Relaxed structures from a DFT study of these cases:
- an O vacancy with added H and NH2 near the interface of SiO2 on Si(001) (model 2)
- an O vacancy near the interface of SiO2 on Si(001) (model 2)

They can include metastable forms and reference structures, such as a clean host or a free molecule. Learned potentials proposed many of the starting structures, and made any amorphous part.

A periodic cell (H9NO83Si167, charge -2), relaxed in r2SCAN:
260
Lattice="12.1738 0 0 0 12.1738 0 0.0833 -0.0539 29.9199" pbc="T T T"
H 12.074 8.188 0.038
Si 9.037 6.965 0.214
Si 7.008 10.775 0.546
O 7.83 7.969 0.645
Si 4.084 5.269 0.668
Si 0.916 0.435 0.818
O 8.549 5.59 0.913
H 3.498 1.272 1.07
Si 10.043 3.039 1.084
O 3.834 6.821 1.051
Si 11.133 7.772 1.095
O 2.025 11.445 1.13
Si 4.887 1.785 1.21
Si 12.175 4.121 1.222
Si 10.893 11.667 1.249
Si 7.298 8.866 1.944
O 2.966 9.126 1.863
Si 6.119 0.079 2.216
Si 8.713 4.614 2.231
Si 1.118 2.357 2.296
Si 4.716 3.781 2.367
Si 3.52 7.679 2.413
Si 2.491 10.586 2.45
Si 9.897 1.178 2.466
Si 12.036 6.092 2.465
Si 10.969 9.681 2.457
Si 6.719 4.295 3.53
Si 5.568 8.028 3.5
Si 7.909 0.685 3.629
Si 9.008 9.211 3.617
Si 4.324 11.525 3.616
Si 2.942 3.024 3.683
Si 1.78 6.703 3.707
Si 10.245 5.488 3.813
Si 0.614 10.245 3.824
Si 11.62 1.838 3.869
Si 6.102 6.151 4.883
Si 3.659 1.189 4.979
Si 7.286 2.502 4.983
Si 9.629 7.376 5.047
Si 4.916 9.737 5.01
Si 8.472 11.019 5.013
Si 2.374 4.861 5.05
Si 0.027 12.131 5.13
Si 10.942 3.685 5.155
Si 1.198 8.457 5.171
Si 4.271 5.508 6.308
Si 1.871 0.59 6.42
Si 5.469 1.855 6.355
Si 9.087 3.056 6.427
Si 7.838 6.724 6.396
Si 11.485 7.909 6.449
Si 3.081 9.124 6.403
Si 6.684 10.385 6.401
Si 10.314 11.563 6.409
Si 0.593 4.293 6.485
Si 6.08 0.034 7.744
Si 4.862 3.688 7.723
Si 3.657 7.297 7.749
Si 9.717 1.221 7.764
Si 1.227 2.421 7.775
Si 8.483 4.898 7.763
Si 12.13 6.112 7.824
Si 7.263 8.556 7.763
Si 10.922 9.756 7.786
Si 2.458 10.949 7.777
Si 7.904 0.6 9.118
Si 11.559 1.805 9.126
Si 3.048 3.064 9.12
Si 6.669 4.274 9.131
Si 1.819 6.743 9.132
Si 5.446 7.942 9.13
Si 9.09 9.145 9.127
Si 0.601 10.366 9.121
Si 4.27 11.598 9.124
Si 10.301 5.484 9.155
Si 12.173 -0.012 10.528
Si 3.644 1.232 10.495
Si 7.269 2.408 10.47
Si 10.922 3.629 10.477
Si 2.428 4.898 10.466
Si 6.076 6.126 10.477
Si 9.708 7.34 10.496
Si 1.206 8.569 10.511
Si 4.855 9.783 10.488
Si 8.517 10.972 10.505
Si 9.095 2.982 11.82
Si 0.583 4.286 11.801
Si 4.256 5.506 11.826
Si 6.682 10.387 11.846
Si 1.838 0.593 11.885
Si 5.461 1.82 11.874
Si 7.891 6.748 11.855
Si 11.527 7.966 11.86
Si 3.027 9.214 11.862
Si 10.35 11.526 11.897
Si 8.478 4.84 13.095
Si 12.086 6.102 13.138
Si 3.661 7.36 13.144
Si 9.702 1.169 13.225
Si 1.232 2.474 13.151
Si 4.877 3.685 13.198
Si 7.34 8.622 13.221
Si 6.024 -0.024 13.268
Si 10.966 9.733 13.344
Si 2.417 10.97 13.349
Si 1.77 6.801 14.395
Si 11.584 1.847 14.48
Si 3.054 3.072 14.531
Si 6.716 4.296 14.539
Si 10.226 5.479 14.476
Si 5.495 7.975 14.502
Si 7.86 0.542 14.607
Si 9.122 9.163 14.721
Si 0.601 10.369 14.783
Si 4.257 11.523 14.753
Si 2.511 5.038 15.701
Si 10.917 3.663 15.804
Si 6.303 6.228 15.823
H 11.81 6.2 15.846
Si 7.379 2.467 15.856
Si 9.336 7.111 15.925
Si 12.144 0.167 16.021
Si 3.66 1.299 15.972
Si 1.192 8.406 16.029
Si 4.88 9.598 16.11
Si 8.493 11.007 16.151
O 7.787 6.696 16.493
Si 0.639 4.391 16.95
Si 4.193 6.06 17.039
Si 11.513 7.204 17.024
Si 10.088 0.308 17.244
Si 5.556 2.002 17.206
Si 9.327 2.616 17.187
Si 3.246 8.276 17.283
Si 1.821 0.821 17.367
Si 6.762 9.978 17.532
O 5.311 3.343 18.105
N 0.056 5.736 18.079
H 2.203 11.82 18.194
O 6.004 0.872 18.287
Si 1.497 2.896 18.495
O 11.321 8.032 18.476
O 9.138 3.399 18.663
Si 4.252 4.413 18.695
H 11.501 5.391 18.704
H 0.772 6.107 18.704
O 3.022 8.576 18.905
O 2.882 3.596 19.049
Si 6.026 11.611 19.013
O 9.932 10.168 19.137
Si 7.278 8.407 19.332
O 8.831 7.862 19.427
Si 10.492 11.666 19.378
O 6.259 7.124 19.488
Si 10.258 8.638 19.488
O 4.538 11.354 19.632
O 0.46 2.945 19.768
O 12.065 11.692 19.85
O 4.846 4.952 20.108
Si 8.899 3.213 20.253
O 7.06 11.701 20.271
O 7.901 1.98 20.526
Si 2.954 8.358 20.501
Si 5.378 6.379 20.64
H 7.043 9.2 20.565
O 9.655 0.057 20.659
O 2.333 0.046 20.802
O 1.452 7.897 20.918
O 10.988 8.666 20.934
Si 8.127 0.459 21.029
O 10.316 2.908 20.973
O 8.244 4.508 20.987
O 4.084 7.299 21.004
Si 3.657 11.284 20.974
Si 11.903 2.756 21.187
Si 0.754 12.109 21.162
O 3.22 9.758 21.251
Si 12.198 7.917 21.69
O 0.175 1.318 21.767
O 11.725 6.369 21.764
O 6.306 6.013 21.93
O 4.556 11.749 22.227
O 0.147 3.86 22.279
Si 7.328 4.803 22.303
O 0.651 10.982 22.29
H 7.949 0.341 22.48
O 6.571 3.43 22.744
Si 12.008 5.294 22.93
O 0.111 8.628 23.155
Si 12.214 10.205 23.547
O 8.226 5.239 23.588
O 1.134 5.813 23.711
Si 4.586 0.032 23.769
O 4.947 1.599 23.763
O 10.702 10.745 23.774
O 10.795 5.311 23.98
Si 6.103 2.663 24.094
O 3.125 11.93 24.411
Si 9.414 4.802 24.605
O 5.698 11.422 24.624
O 9.544 3.187 24.707
O 7.323 1.871 24.822
O 8.192 10.657 24.752
O 5.588 6.38 24.948
O 6.308 8.902 24.94
O 0.955 10.489 24.86
O 3.224 5.237 24.995
Si 9.715 11.105 25.009
O 5.484 3.771 25.08
O 9.66 0.55 25.202
Si 1.641 5.428 25.184
Si 6.716 10.412 25.345
Si 8.831 1.928 25.43
Si 4.729 5.121 25.495
Si 2.372 10.99 25.483
O 0.961 4.002 25.596
Si 6.038 7.624 25.875
O 3.305 9.725 25.869
O 9.199 5.468 26.068
O 1.276 6.649 26.186
O 10.29 10.188 26.206
O 2.907 2.506 26.548
O 7.379 7.263 26.699
O 0.447 1.58 26.801
Si 1.365 2.94 26.765
O 4.852 7.935 26.928
O 2.132 11.773 26.871
O 8.779 2.247 27.006
O 6.666 10.556 26.971
O 4.708 5.188 27.108
H 3.608 2.66 27.192
Si 8.267 6.039 27.27
Si 3.725 9.027 27.282
O 12.008 8.53 27.477
Si 1.081 7.457 27.585
Si 11.106 9.896 27.563
Si 0.886 0.255 27.666
O 7.278 4.833 27.735
O 11.983 11.237 27.819
O 2.416 8.325 27.918
O 5.403 2.942 28.068
O 1.115 3.724 28.135
O 5.506 0.326 28.235
Si 5.745 4.533 28.15
O 4.407 10.094 28.299
Si 5.834 10.898 28.36
O 9.252 0.168 28.482
Si 8.869 1.742 28.529
O 9.132 6.605 28.516
O 0.905 6.302 28.717
O 9.982 9.811 28.743
Si 5.847 1.701 29.037
O 1.256 0.762 29.156
O 7.443 1.873 29.268
Si 1.29 4.81 29.304
O 9.88 2.665 29.38
O 5.47 5.158 29.601
Si 9.37 11.115 29.587
O 2.87 4.749 29.722

A periodic cell (H9NO83Si167), relaxed in r2SCAN:
260
Lattice="12.1738 0 0 0 12.1738 0 0.0833 -0.0539 29.9199" pbc="T T T"
H 12.114 8.182 0.055
Si 9.061 6.95 0.21
Si 7.026 10.75 0.536
Si 4.108 5.25 0.662
O 7.844 7.935 0.663
Si 0.932 0.411 0.813
O 8.598 5.576 0.931
H 3.525 1.235 1.115
Si 10.061 3.011 1.092
O 3.863 6.8 1.055
Si 11.158 7.756 1.091
O 2.042 11.423 1.138
Si 4.91 1.762 1.215
Si 0.025 4.098 1.212
Si 10.907 11.645 1.256
Si 7.311 8.844 1.94
O 2.985 9.099 1.882
Si 6.144 0.054 2.209
Si 8.732 4.59 2.233
Si 1.132 2.336 2.295
Si 4.736 3.76 2.367
Si 3.538 7.649 2.413
Si 2.51 10.564 2.45
Si 9.918 1.15 2.481
Si 12.053 6.067 2.46
Si 10.989 9.656 2.464
Si 6.737 4.271 3.536
Si 5.585 7.998 3.508
Si 7.926 0.659 3.635
Si 9.028 9.186 3.621
Si 4.351 11.494 3.613
Si 2.956 3.004 3.678
Si 1.794 6.673 3.702
Si 10.273 5.457 3.821
Si 0.635 10.22 3.825
Si 11.645 1.812 3.873
Si 6.127 6.123 4.901
Si 3.675 1.16 4.975
Si 7.305 2.474 4.992
Si 9.636 7.347 5.045
Si 4.935 9.71 5.017
Si 8.487 10.99 5.018
Si 2.39 4.835 5.051
Si 0.046 12.104 5.125
Si 10.97 3.653 5.159
Si 1.219 8.426 5.167
Si 4.289 5.472 6.313
Si 1.89 0.558 6.416
Si 5.485 1.823 6.353
Si 9.11 3.029 6.427
Si 7.856 6.7 6.409
Si 11.499 7.881 6.435
Si 3.1 9.085 6.405
Si 6.7 10.354 6.408
Si 10.335 11.533 6.4
Si 0.617 4.265 6.487
Si 6.092 0.005 7.744
Si 4.88 3.649 7.723
Si 9.741 1.186 7.759
Si 1.25 2.392 7.773
Si 8.499 4.867 7.769
Si 12.141 6.082 7.821
Si 3.677 7.262 7.751
Si 7.278 8.527 7.775
Si 10.934 9.722 7.781
Si 2.475 10.913 7.772
Si 7.927 0.572 9.108
Si 11.585 1.769 9.12
Si 3.065 3.026 9.124
Si 6.688 4.238 9.131
Si 1.831 6.702 9.13
Si 5.463 7.907 9.139
Si 9.109 9.116 9.133
Si 0.617 10.323 9.117
Si 4.281 11.565 9.119
Si 10.319 5.451 9.16
Si 3.661 1.189 10.504
Si 7.303 2.374 10.464
Si 10.945 3.587 10.471
Si 2.439 4.86 10.469
Si 6.095 6.087 10.484
Si 9.724 7.307 10.494
Si 1.219 8.525 10.511
Si 4.856 9.751 10.488
Si 8.532 10.944 10.502
Si 12.194 12.125 10.513
Si 9.125 2.944 11.826
Si 0.6 4.227 11.804
Si 4.271 5.469 11.83
Si 6.682 10.367 11.829
Si 1.85 0.547 11.891
Si 5.5 1.767 11.854
Si 7.912 6.713 11.856
Si 11.541 7.926 11.861
Si 3.034 9.177 11.873
Si 10.372 11.507 11.889
Si 8.51 4.808 13.103
Si 12.114 6.051 13.137
Si 9.731 1.136 13.247
Si 1.243 2.418 13.166
Si 4.929 3.627 13.158
Si 3.669 7.327 13.151
Si 7.319 8.594 13.193
Si 10.979 9.711 13.329
Si 6.041 12.114 13.27
Si 2.417 10.924 13.371
Si 1.789 6.697 14.394
Si 11.61 1.796 14.526
Si 3.121 2.989 14.475
Si 6.748 4.247 14.53
Si 10.276 5.408 14.487
Si 5.502 7.95 14.509
Si 7.877 0.506 14.613
Si 9.09 9.186 14.657
Si 0.588 10.311 14.804
Si 4.27 11.486 14.753
Si 2.614 4.933 15.641
Si 6.334 6.186 15.804
Si 9.344 7.128 15.783
Si 7.428 2.435 15.862
Si 10.992 3.63 15.86
Si 3.682 1.259 15.98
Si 1.152 8.281 16.012
Si 12.135 0.105 16.081
Si 4.857 9.56 16.12
Si 8.482 10.972 16.173
O 7.846 6.657 16.409
Si 0.785 4.323 16.936
Si 4.228 6 17.034
Si 11.224 7.751 17.118
Si 5.589 1.99 17.204
Si 9.371 2.567 17.233
Si 10.094 0.193 17.349
Si 3.223 8.194 17.296
Si 1.841 0.768 17.389
Si 6.736 9.968 17.556
H 0.546 5.522 17.77
O 10.914 9.184 17.877
O 5.357 3.344 18.083
H 2.239 11.741 18.168
O 6.037 0.859 18.268
Si 1.545 2.846 18.526
O 9.125 3.405 18.658
Si 4.283 4.376 18.719
N 11.129 6.913 18.705
H 10.523 6.101 18.77
O 3.024 8.507 18.901
Si 6.032 11.622 19.043
O 2.943 3.517 19.072
H 12.001 6.683 19.167
O 8.856 7.889 19.311
Si 7.306 8.402 19.329
Si 10.285 8.722 19.364
O 6.329 7.081 19.455
O 4.532 11.382 19.626
Si 10.383 11.638 19.576
O 0.466 2.915 19.743
O 9.649 10.214 19.706
O 11.985 11.688 19.938
O 4.874 4.959 20.108
Si 8.892 3.259 20.262
O 7.06 11.757 20.294
O 7.822 2.083 20.533
Si 3.011 8.328 20.513
Si 5.448 6.378 20.635
O 11.321 8.7 20.629
H 7.045 9.177 20.564
O 9.627 0.308 20.742
O 2.305 0.067 20.756
O 10.319 2.971 20.959
O 8.27 4.569 20.993
O 4.205 7.351 21.001
O 1.584 7.746 20.993
Si 3.624 11.302 20.956
Si 8.063 0.576 21.074
Si 0.739 -0.028 21.192
Si 11.903 2.791 21.173
O 3.183 9.771 21.197
Si 0.105 7.921 21.641
O 0.175 1.366 21.783
O 11.675 6.426 21.786
O 6.339 6.024 21.945
O 0.174 3.921 22.224
O 4.512 11.747 22.221
Si 7.36 4.82 22.326
O 0.713 11.065 22.364
H 7.834 0.458 22.516
O 6.604 3.444 22.762
Si 12.01 5.328 22.918
O 0.107 8.674 23.082
O 8.252 5.249 23.612
Si 12.236 10.225 23.555
O 4.97 1.589 23.743
O 1.142 5.834 23.705
Si 4.585 0.026 23.764
O 10.721 10.754 23.787
O 10.822 5.29 23.993
Si 6.114 2.658 24.095
O 3.136 11.928 24.434
Si 9.441 4.793 24.619
O 5.707 11.404 24.599
O 9.553 3.177 24.722
O 7.326 1.867 24.842
O 8.205 10.648 24.753
O 6.321 8.887 24.942
O 0.972 10.446 24.887
O 3.23 5.242 25.001
O 5.609 6.36 24.957
Si 9.725 11.1 25.016
O 5.474 3.752 25.085
O 9.663 0.542 25.227
Si 1.644 5.424 25.172
Si 6.723 10.402 25.33
Si 8.835 1.921 25.44
Si 4.733 5.11 25.496
Si 2.388 10.971 25.495
O 0.973 3.991 25.583
Si 6.058 7.61 25.876
O 3.335 9.716 25.88
O 9.234 5.456 26.086
O 1.27 6.631 26.192
O 10.298 10.18 26.216
O 2.916 2.47 26.532
Si 1.381 2.925 26.745
O 7.402 7.254 26.702
O 0.458 1.568 26.806
O 4.876 7.916 26.938
O 2.142 11.749 26.888
O 8.78 2.24 27.022
O 6.667 10.553 26.962
O 4.715 5.168 27.115
H 3.626 2.659 27.155
Si 8.287 6.029 27.268
Si 3.744 9.002 27.285
O 12.023 8.518 27.496
Si 1.095 7.442 27.585
Si 11.123 9.884 27.563
Si 0.897 0.241 27.665
O 7.298 4.824 27.741
O 11.988 11.229 27.841
O 2.434 8.302 27.921
O 5.429 2.925 28.073
O 1.148 3.711 28.123
Si 5.765 4.518 28.143
O 5.508 0.303 28.26
O 4.422 10.062 28.319
Si 5.837 10.876 28.347
O 9.273 0.156 28.495
Si 8.876 1.726 28.534
O 9.149 6.591 28.523
O 0.926 6.291 28.732
O 10 9.79 28.755
Si 5.862 1.684 29.037
O 1.266 0.75 29.163
O 7.456 1.836 29.294
Si 1.313 4.795 29.289
O 9.881 2.648 29.401
O 5.493 5.13 29.605
Si 9.389 11.096 29.581
O 2.882 4.721 29.748

A periodic cell (H9NO83Si167, charge +1, net moment 1 μB), relaxed in r2SCAN:
260
Lattice="12.1738 0 0 0 12.1738 0 0.0833 -0.0539 29.9199" pbc="T T T"
H 12.131 8.183 0.053
Si 9.07 6.946 0.193
Si 7.035 10.747 0.536
O 7.856 7.934 0.649
Si 4.111 5.246 0.657
Si 0.935 0.411 0.816
O 8.604 5.575 0.919
O 3.865 6.797 1.049
H 3.529 1.23 1.112
Si 10.063 3.008 1.086
Si 11.166 7.755 1.079
O 2.045 11.423 1.135
Si 4.915 1.758 1.211
Si 0.026 4.094 1.214
Si 10.912 11.646 1.257
Si 7.32 8.839 1.927
O 2.985 9.099 1.879
Si 6.149 0.053 2.206
Si 8.734 4.592 2.222
Si 1.135 2.335 2.296
Si 4.739 3.758 2.361
Si 3.54 7.649 2.403
Si 2.513 10.564 2.445
Si 9.92 1.151 2.479
Si 12.054 6.068 2.453
Si 10.994 9.653 2.457
Si 6.739 4.274 3.526
Si 5.588 8.001 3.494
Si 7.928 0.663 3.629
Si 9.032 9.188 3.611
Si 4.353 11.498 3.606
Si 2.959 3.006 3.673
Si 1.794 6.676 3.694
Si 10.273 5.46 3.811
Si 0.634 10.223 3.82
Si 11.647 1.813 3.871
Si 6.129 6.129 4.885
Si 3.676 1.164 4.968
Si 7.306 2.48 4.983
Si 2.39 4.839 5.043
Si 9.638 7.351 5.035
Si 4.937 9.714 5.005
Si 8.49 10.994 5.008
Si 10.97 3.657 5.15
Si 0.046 12.106 5.123
Si 1.22 8.43 5.159
Si 5.485 1.832 6.343
Si 4.29 5.485 6.296
Si 1.892 0.564 6.41
Si 9.11 3.035 6.417
Si 7.855 6.706 6.395
Si 11.498 7.89 6.424
Si 3.1 9.095 6.393
Si 6.702 10.361 6.394
Si 10.33 11.543 6.397
Si 0.614 4.272 6.477
Si 6.095 0.013 7.73
Si 4.879 3.666 7.703
Si 3.677 7.274 7.736
Si 9.732 1.197 7.759
Si 1.244 2.399 7.763
Si 8.499 4.875 7.754
Si 12.139 6.091 7.808
Si 7.276 8.534 7.758
Si 10.932 9.732 7.772
Si 2.481 10.92 7.766
Si 7.914 0.585 9.112
Si 11.578 1.782 9.116
Si 3.063 3.049 9.1
Si 6.688 4.25 9.112
Si 10.315 5.464 9.146
Si 1.828 6.721 9.11
Si 5.462 7.919 9.122
Si 9.103 9.126 9.118
Si 0.614 10.341 9.104
Si 4.291 11.572 9.11
Si 2.434 4.882 10.447
Si 3.666 1.214 10.466
Si 7.277 2.394 10.463
Si 10.939 3.605 10.461
Si 6.097 6.098 10.459
Si 9.718 7.32 10.478
Si 1.218 8.544 10.492
Si 4.873 9.758 10.484
Si 8.526 10.948 10.494
Si 12.189 12.138 10.509
Si 1.862 0.594 11.849
Si 9.111 2.956 11.807
Si 0.594 4.268 11.789
Si 4.273 5.481 11.797
Si 7.903 6.73 11.839
Si 11.533 7.951 11.838
Si 3.035 9.2 11.845
Si 6.697 10.366 11.847
Si 5.466 1.792 11.86
Si 10.363 11.502 11.883
Si 1.245 2.46 13.133
Si 8.469 4.817 13.075
Si 12.098 6.093 13.125
Si 3.678 7.341 13.103
Si 9.709 1.14 13.217
Si 4.867 3.652 13.17
Si 7.346 8.587 13.223
Si 10.976 9.708 13.337
Si 2.443 10.979 13.31
Si 6.035 12.133 13.258
Si 11.604 1.811 14.447
Si 10.242 5.422 14.445
Si 1.787 6.775 14.351
Si 3.048 3.062 14.53
Si 6.709 4.237 14.507
Si 5.487 7.963 14.491
Si 7.871 0.509 14.602
Si 9.129 9.146 14.733
Si 0.62 10.4 14.725
Si 4.266 11.52 14.737
Si 2.498 5.048 15.697
Si 10.922 3.61 15.772
Si 6.242 6.16 15.767
Si 9.243 7.028 15.844
Si 7.395 2.432 15.856
Si 1.482 8.513 15.85
Si 12.159 0.157 16.006
Si 3.667 1.291 15.972
Si 4.907 9.606 16.103
Si 8.5 10.979 16.168
O 7.738 6.594 16.419
Si 0.606 4.393 16.924
Si 4.185 6.053 17.037
Si 10.121 0.246 17.242
Si 5.562 2.01 17.207
Si 9.344 2.575 17.205
H 11.832 8.164 17.274
Si 3.324 8.28 17.301
Si 1.816 0.833 17.358
Si 10.811 7.122 17.586
Si 6.739 10.018 17.553
O 5.308 3.389 18.035
N 11.973 5.719 18.041
H 2.183 11.852 18.212
O 6.016 0.934 18.329
Si 1.472 2.908 18.492
H 0.528 6.177 18.598
O 9.179 3.377 18.66
Si 4.243 4.412 18.689
H 11.451 5.166 18.73
O 3.027 8.544 18.901
O 2.873 3.586 19.003
O 10.266 9.929 18.956
Si 5.985 11.656 19.021
O 10.147 7.305 19.055
Si 10.583 11.495 19.32
O 6.259 7.121 19.581
Si 6.872 8.646 19.575
O 4.489 11.416 19.604
O 0.429 2.981 19.743
O 12.122 11.667 19.838
Si 9.901 8.668 19.903
O 4.827 4.929 20.1
Si 8.91 3.156 20.256
O 8.343 8.682 20.304
O 7.026 11.645 20.27
O 8.002 1.849 20.461
Si 2.935 8.349 20.51
H 5.96 9.369 20.483
O 9.638 11.938 20.566
Si 5.341 6.339 20.694
O 2.343 0.057 20.829
O 1.397 7.949 20.871
Si 8.177 0.332 20.997
O 10.323 2.882 20.983
O 8.196 4.427 20.961
O 4.024 7.249 21.021
Si 3.661 11.29 20.984
O 10.953 8.733 21.109
Si 11.911 2.759 21.191
O 3.229 9.755 21.224
Si 0.768 12.097 21.18
O 0.179 1.316 21.742
O 11.738 6.392 21.791
Si 12.207 7.938 21.764
O 6.266 5.931 21.964
O 4.582 11.721 22.227
O 0.17 3.876 22.251
Si 7.315 4.732 22.31
O 0.654 10.98 22.311
H 8.05 0.244 22.452
O 6.588 3.346 22.739
Si 12.023 5.293 22.941
O 0.205 8.627 23.221
O 8.24 5.184 23.562
Si 0.07 10.209 23.593
O 1.151 5.802 23.721
Si 4.606 -0.006 23.779
O 4.951 1.562 23.782
O 10.718 10.713 23.792
O 10.802 5.279 23.974
Si 6.117 2.612 24.11
O 3.146 11.888 24.413
Si 9.422 4.762 24.598
O 5.722 11.386 24.626
O 9.555 3.15 24.708
O 7.338 1.819 24.834
O 8.214 10.623 24.767
O 6.322 8.87 24.947
O 0.964 10.515 24.907
O 3.245 5.197 24.989
O 5.607 6.348 24.951
Si 9.733 11.075 25.03
O 5.519 3.744 25.08
O 9.681 0.518 25.223
Si 1.665 5.399 25.189
Si 8.847 1.893 25.438
Si 6.736 10.377 25.351
Si 4.749 5.087 25.493
Si 2.4 10.977 25.514
O 0.971 3.977 25.592
Si 6.051 7.592 25.881
O 3.314 9.699 25.895
O 9.204 5.44 26.053
O 1.309 6.615 26.2
O 10.314 10.164 26.228
O 2.925 2.483 26.52
O 7.391 7.237 26.71
O 0.463 1.552 26.806
Si 1.384 2.91 26.752
O 4.866 7.899 26.936
O 2.179 11.769 26.901
O 8.789 2.225 27.014
O 6.682 10.526 26.98
O 4.727 5.151 27.109
H 3.622 2.611 27.173
Si 8.284 6.011 27.261
Si 3.741 8.987 27.298
O 12.033 8.495 27.491
Si 1.106 7.424 27.593
Si 11.143 9.866 27.573
Si 0.912 0.233 27.672
O 7.306 4.803 27.745
O 12.022 11.204 27.842
O 2.438 8.287 27.946
O 5.435 2.908 28.07
O 1.15 3.689 28.132
Si 5.772 4.501 28.143
O 5.512 0.287 28.257
O 4.428 10.047 28.325
Si 5.843 10.861 28.357
O 9.291 0.144 28.487
Si 8.885 1.714 28.529
O 9.16 6.577 28.506
O 0.92 6.27 28.732
O 10.021 9.781 28.765
Si 5.87 1.668 29.033
O 1.268 0.754 29.167
O 7.464 1.815 29.287
Si 1.315 4.778 29.292
O 9.885 2.641 29.396
O 5.495 5.121 29.601
Si 9.401 11.09 29.58
O 2.885 4.713 29.746
